Calculated properties

barium indium niobium oxide (Ba4InNb3O12) (space group #229) by DFT-r2SCAN → mean Bader charge on barium atoms 1.58 e, mean Bader charge on indium atoms 1.98 e, mean Bader charge on niobium atoms 2.59 e, mean Bader charge on oxygen atoms -1.34 e
strontium platinum gallium arsenide (Sr2Pt4Ga3As) (space group #115) by DFT-r2SCAN → mean Bader charge on strontium atoms 1.44 e, mean Bader charge on platinum atoms -1.09 e, mean Bader charge on gallium atoms 0.53 e, mean Bader charge on arsenic atoms -0.11 e
CrFe3As4 (space group Pm) by DFT-r2SCAN → mean Bader charge on chromium atoms 0.92 e, mean Bader charge on iron atoms 0.53 e, mean Bader charge on arsenic atoms -0.63 e
SnLa8Sb3Te4 (space group #166) by r2SCAN+rVV10 → mean Bader charge on lanthanum atoms 1.55 e, mean Bader charge on tin atoms -1.81 e, mean Bader charge on antimony atoms -1.70 e, mean Bader charge on tellurium atoms -1.38 e
Ca2VN3 (space group Cmce) by DFT-r2SCAN → mean Bader charge on calcium atoms 1.50 e, mean Bader charge on vanadium atoms 1.89 e, mean Bader charge on nitrogen atoms -1.63 e
Zr2MoZn intermetallic (space group #123) by DFT-r2SCAN → mean Bader charge on zirconium atoms 1.12 e, mean Bader charge on molybdenum atoms -1.22 e, mean Bader charge on zinc atoms -1.02 e
Fe2NiAl (space group P4/mmm) by DFT-r2SCAN → mean Bader charge on iron atoms -0.22 e, mean Bader charge on nickel atoms -1.18 e, mean Bader charge on aluminum atoms 1.62 e
lanthanum magnesium indium germanide (LaMg2InGe) (space group #107) by DFT-r2SCAN → mean Bader charge on lanthanum atoms 1.39 e, mean Bader charge on magnesium atoms 1.45 e, mean Bader charge on indium atoms -2.03 e, mean Bader charge on germanium atoms -2.26 e
Ca2NpN3 (space group C2/m) by DFT-r2SCAN → mean Bader charge on calcium atoms 1.45 e, mean Bader charge on neptunium atoms 2.17 e, mean Bader charge on nitrogen atoms -1.69 e
niobium gallium germanide (Nb5Ga2Ge) (space group #140) by DFT-r2SCAN → mean Bader charge on niobium atoms 0.62 e, mean Bader charge on gallium atoms -0.99 e, mean Bader charge on germanium atoms -1.12 e
La4CO3 (space group #65) by DFT-r2SCAN → mean Bader charge on lanthanum atoms 1.62 e, mean Bader charge on carbon atoms -2.06 e, mean Bader charge on oxygen atoms -1.47 e
SrPd12P6 (space group R-3m) by DFT-r2SCAN → mean Bader charge on strontium atoms 1.52 e, mean Bader charge on palladium atoms -0.06 e, mean Bader charge on phosphorus atoms -0.14 e
HfNb2Mo intermetallic (space group #71) by DFT-r2SCAN → mean Bader charge on hafnium atoms 0.96 e, mean Bader charge on niobium atoms 0.04 e, mean Bader charge on molybdenum atoms -1.05 e
LiK2AsO4 (space group #12) by DFT-r2SCAN → mean Bader charge on potassium atoms 0.86 e, mean Bader charge on lithium atoms 0.90 e, mean Bader charge on arsenic atoms 2.77 e, mean Bader charge on oxygen atoms -1.34 e
barium cerium yttrium oxide (Ba2CeYO6) (space group #14) by DFT-r2SCAN → mean Bader charge on barium atoms 1.58 e, mean Bader charge on cerium atoms 2.31 e, mean Bader charge on yttrium atoms 2.19 e, mean Bader charge on oxygen atoms -1.28 e
NiAgIn4 intermetallic (space group #123) by DFT-r2SCAN → mean Bader charge on nickel atoms -0.58 e, mean Bader charge on silver atoms -0.61 e, mean Bader charge on indium atoms 0.30 e
AgLa3GeS7 (space group #173) by DFT-r2SCAN → mean Bader charge on silver atoms 0.25 e, mean Bader charge on lanthanum atoms 1.95 e, mean Bader charge on germanium atoms 1.44 e, mean Bader charge on sulfur atoms -1.08 e
BeKP3O9 (space group #19) by DFT-r2SCAN → mean Bader charge on potassium atoms 0.91 e, mean Bader charge on beryllium atoms 1.78 e, mean Bader charge on phosphorus atoms 3.88 e, mean Bader charge on oxygen atoms -1.59 e
Sc3IrAg (space group Cmcm) by DFT-r2SCAN → mean Bader charge on scandium atoms 1.29 e, mean Bader charge on iridium atoms -2.46 e, mean Bader charge on silver atoms -1.29 e
calcium palladium phosphide (Ca2Pd6P) (space group #166) by DFT-r2SCAN → mean Bader charge on calcium atoms 1.40 e, mean Bader charge on palladium atoms -0.46 e, mean Bader charge on phosphorus atoms -0.02 e
rhodium telluride (Rh2Te3) (space group #167) by DFT-r2SCAN → mean Bader charge on rhodium atoms -0.15 e, mean Bader charge on tellurium atoms 0.10 e
HfZr8 intermetallic (space group #191) by DFT-r2SCAN → mean Bader charge on hafnium atoms 0.36 e, mean Bader charge on zirconium atoms -0.05 e
hafnium manganese silicide (Hf2Mn3Si4) (space group #14) by DFT-r2SCAN → mean Bader charge on hafnium atoms 1.45 e, mean Bader charge on manganese atoms 0.35 e, mean Bader charge on silicon atoms -0.99 e
potassium yttrium neptunium selenide (K2YNpSe4) (space group #10) by r2SCAN+rVV10 → mean Bader charge on potassium atoms 0.80 e, mean Bader charge on yttrium atoms 1.97 e, mean Bader charge on neptunium atoms 1.80 e, mean Bader charge on selenium atoms -1.34 e
Ba2CeThO6 (space group P21/c) by DFT-r2SCAN → mean Bader charge on barium atoms 1.57 e, mean Bader charge on cerium atoms 2.33 e, mean Bader charge on thorium atoms 2.68 e, mean Bader charge on oxygen atoms -1.36 e
Hf2MoRu intermetallic (space group #123) by DFT-r2SCAN → mean Bader charge on hafnium atoms 1.29 e, mean Bader charge on molybdenum atoms -0.94 e, mean Bader charge on ruthenium atoms -1.65 e
CaAu3In2 intermetallic (space group #191) by DFT-r2SCAN → mean Bader charge on calcium atoms 1.46 e, mean Bader charge on gold atoms -0.76 e, mean Bader charge on indium atoms 0.41 e
magnesium tantalum vanadium oxide (Mg2TaVO6) (space group #146) by r2SCAN+U → mean Bader charge on magnesium atoms 1.76 e, mean Bader charge on tantalum atoms 3.00 e, mean Bader charge on vanadium atoms 1.98 e, mean Bader charge on oxygen atoms -1.42 e
SrPt2AlSn (space group P21/m) by DFT-r2SCAN → mean Bader charge on strontium atoms 1.43 e, mean Bader charge on platinum atoms -1.85 e, mean Bader charge on aluminum atoms 1.74 e, mean Bader charge on tin atoms 0.52 e
La2MgRh2 intermetallic (space group #127) by DFT-r2SCAN → mean Bader charge on lanthanum atoms 1.29 e, mean Bader charge on magnesium atoms 1.05 e, mean Bader charge on rhodium atoms -1.81 e
Sr4MgIn (space group P4/mmm) by DFT-r2SCAN → mean Bader charge on strontium atoms 0.96 e, mean Bader charge on magnesium atoms -1.87 e, mean Bader charge on indium atoms -1.98 e
Y2Al intermetallic (space group #194) by DFT-r2SCAN → mean Bader charge on yttrium atoms 1.17 e, mean Bader charge on aluminum atoms -2.35 e